Calculations on the β-Al$_{0.25}$In$_{0.5}$Ga$_{1.25}$O$_{3}$–β-Al$_{0.75}$In$_{0.5}$Ga$_{0.75}$O$_{3}$ heterointerface, (010) orientation, at the in-plane lattice constant of β-Ga$_{2}$O$_{3}$ with a dielectric-dependent hybrid + SOC yield a conduction-band edge of β-Al$_{0.75}$In$_{0.5}$Ga$_{0.75}$O$_{3}$ above that of β-Al$_{0.25}$In$_{0.5}$Ga$_{1.25}$O$_{3}$ of 0.284 eV, a calculated band gap of β-Al$_{0.25}$In$_{0.5}$Ga$_{1.25}$O$_{3}$ of 4.58 eV and a calculated band gap of β-Al$_{0.75}$In$_{0.5}$Ga$_{0.75}$O$_{3}$ of 4.96 eV.
Calculations on a film of Ba$_{2}$ZnN$_{2}$(001) [I4/mmm] on MgO(100) [Fm-3m], fit 2 with r2SCAN+rVV10 yield an interfacial work of separation of 0.558 J/m2, a shortest interfacial contact distance of 2.18 Å and an interface dipole Δ of -1.57 eV.
Calculations on In0.1875Al0.8125As/In0.3125Ga0.6875As0.8125P0.1875 on GaAs(001) with HSE06 + SOC yield a conduction-band edge of In$_{0.3125}$Ga$_{0.6875}$As$_{0.8125}$P$_{0.1875}$ above that of In$_{0.1875}$Al$_{0.8125}$As of -0.356 eV, a valence-band edge of In$_{0.1875}$Al$_{0.8125}$As above that of In$_{0.3125}$Ga$_{0.6875}$As$_{0.8125}$P$_{0.1875}$ of -0.400 eV, a calculated band gap of In$_{0.1875}$Al$_{0.8125}$As of 1.85 eV and a calculated band gap of In$_{0.3125}$Ga$_{0.6875}$As$_{0.8125}$P$_{0.1875}$ of 1.09 eV.
Calculations on a film of TiN(100) [Fm-3m] on CsHgF$_{3}$(100) [Pm-3m] with r2SCAN+rVV10 (remark: this method failed a lab check: work of separation) yield an interfacial work of separation of 3.03 J/m2.